Calculated properties

formula; system; theory; remark; overall reaction energy, separated reactants to separated products [eV]; ΔE_des of the gaseous product [eV]
fluorine-terminated m-ZrO2(-111) with a F surface density of 18.0 nm⁻²; "ligand transfer F* + AlCl(CH3)2 → Cl* + AlF(CH3)2, which hands Cl to a top Zr atom (originally bonded to 5 F and 3 O; already with 2 Cl in place of as many F), 1.33 nm^2 surface supercell"; HSE06-D3(BJ)//r2SCAN+rVV10; "not checked against measurements; the ligand ends on another atom; the starting surface has a lower form; the surface is metastable, as it has a lower form"; 0.02; 1.08